intermetallic Au2PdSn in P4/mmm, tetragonal was studied in r²SCAN, where its λ at the reflectance dip equals 510 nm and its reflectance at the dip equals 44 %.